{"compound": "Rb2KAsClF5", "space_group": "I4mm", "method": "PBEsol+D3(BJ)", "remark": "doubtful: it includes the strain energy of another functional's geometry", "energy of mixing from Rb2KAsF6 and Rb2KAsCl6 in the Fm-3m structure [meV/atom]": 2.173}